Q: What does PET-OMat-S+D3(BJ) (machine-learned potential) give for a 2D sheet of Ag$_2$TeI$_6$ [P$\bar{3}$1m, #162] (1 layer)?
A: The E$_{form}$ is -0.37 eV/atom.

Q: What does PET-OMAD-S (machine-learned potential) give for neutral antisite La on the Al sublattice (4-fold site) in La$_2$Pt$_4$Al$_3$Sn [P$\bar{4}$m2, #115] (30-atom cell, from the pure elements)?
A: The defect formation energy is 0.37 eV.

Q: What does rSCAN give for Zn$_2$SiO$_4$ [P$\bar{3}$m1, #164] (remark: doubtful: it includes the strain energy of another functional's geometry)?
A: The E$_{form}$ is -2.17 eV/atom.
As measured, Zn2SiO4 (R-3) has a formation enthalpy of -1636.7 kJ/mol, or -2.4233 eV/atom (298 K).

Q: What does PET-OMAD-S (machine-learned potential) give for a neutral Cu-site vacancy in Mg$_3$Y$_2$Cu [R$\bar{3}$m, #166] (24-atom cell, from the pure elements)?
A: The defect formation energy is 0.85 eV.

Task: estimate the DFT-r2SCAN result for CaMo$_6$Te$_6$ [P$\bar{6}$, #174].
Answer: a-axis length 9.232 angstrom and lattice parameter c 4.590 angstrom

Task: estimate the DFT (LDA) result for TiGa13Al2As16 [R3].
Answer: calculated HOMO-LUMO energy gap ΔE$_{HL}$ 0.000 eV

Q: What does HISS give for ordered LiNbSe$_{1.5}$S$_{0.5}$ [P3m1, #156]?
A: The calculated lowest direct band-gap energy E$_{dir}$ is 1.386 eV and the m$_h$* (harmonic average over directions) is 0.570 m₀.

Q: What does DFT-HSE06 give for ordered Cs$_{0.5}$Rb$_{0.5}$BrF [I4mm, #107]?
A: The E$_{form}$ is -1.87 eV/atom.

Q: What does revM06 give for Tl2PbHfSe4 [C2/c]?
A: The calculated largest spacing between adjacent energy levels near the Fermi level is 2.360 eV and the calculated HOMO-LUMO energy gap ΔE$_{HL}$ is 2.360 eV.

Q: What does DFT-r2SCAN give for a W atom occupying a Nb lattice site in CaNb$_2$Ru$_3$ [P4/mmm, #123] (1 in 8)?
A: The energy of substitution is 1.27 eV.

Q: What does r2SCAN-L give for a (11$\bar{2}$0)-oriented surface of Na$_2$ThP$_2$ [P$\bar{3}$m1, #164] (10.9 Å film)?
A: The electron affinity is 2.49 eV.

Q: What does DFT-r2SCAN give for a (110)-oriented surface of Mn$_5$Fe$_2$Ni$_3$ [Cmmm, #65] (4.6 Å film) (remark: doubtful: this method may have relaxed the cell to another structure than the given one)?
A: The total magnetic moment per atom is 2.76 Bohr magnetons per atom.

Task: estimate the DFT-r2SCAN result for a neutral Zr interstitial in Zr$_2$Sn [I4/mmm, #139] (27-atom cell).
Answer: largest host-atom relaxation distance 0.784 angstrom

Q: What does DFT-r2SCAN give for a Ni atom occupying a P lattice site in Ag$_3$PSe$_4$ [Pmn2$_1$, #31] (1 in 4)?
A: The energy of substitution is 1.21 eV.

Task: estimate the GAM result for a film, in (11$\bar{2}$0) orientation, of Rb$_3$HCl$_2$ (about 9 Å thick ({110} on the underlying cubic axes)).
Answer: VBM depth below vacuum 3.74 eV

Q: What does SevenNet-0 (machine-learned potential) give for Mn$_5$CuGe$_2$ [Amm2, #38] (remark: doubtful: it relaxed to a cell whose proportions differ from the given one's by over 8%)?
A: The cell volume per atom is 12.4 Å³/atom.